DFT results

C1 Co2 Ge1 La1 in Cmcm by r2SCAN meta-GGA => density 7.60 g/cm3, formation energy with respect to competing phases 76 meV per atom, cohesive energy (E_coh) 5.30 eV/atom, electronic DOS g(EF) 0.39 per eV per atom
Co1 Ge1 U1 in Pnma by r2SCAN meta-GGA => density 11.60 g/cm3, formation energy with respect to competing phases -49 meV per atom, cohesive energy (E_coh) 5.09 eV/atom, electronic DOS g(EF) 0.48 per eV per atom
Gd2 In3 Sn3 in Pmmm by r²SCAN+rVV10 => density 8.42 g/cm3, formation energy with respect to competing phases 6 meV per atom, cohesive energy (E_coh) 3.89 eV/atom, electronic DOS g(EF) 0.41 per eV per atom
Ag2 Ge1 Mg1 S4 in I-4 by r2SCAN meta-GGA => density 4.10 g/cm3, formation energy with respect to competing phases 2 meV per atom, cohesive energy (E_coh) 3.53 eV/atom